intermetallic Sc2Zn3In3 (P-6m2) by r2SCAN → mean Bader effective charge QB of Sc 1.41 e, mean Bader effective charge QB of Zn -0.42 e, mean Bader effective charge QB of In -0.52 e
Tl3In3CrCl8 (C2/m) by r²SCAN+U+rVV10 → mean Bader effective charge QB of Tl 0.73 e, mean Bader effective charge QB of In 0.79 e, mean Bader effective charge QB of Cr 1.40 e, mean Bader effective charge QB of Cl -0.75 e